Simulation summary

RPBE predicts that NiCd in Cmcm (remark: on (010)) has a potential of zero charge (RPBE) of -0.79 V and an areal double-layer capacitance Cdl from DFT-RPBE of 18.7 μF/cm². r2SCANh predicts that Ag₈CuMg₁₅Ga₇SnS₃₂ in P1, no. 1 has a calculated band gap with SOC of 1.88 eV, a density of 3.44 g/cm³ and an energy relative to the most stable decomposition products of 20 meV/atom.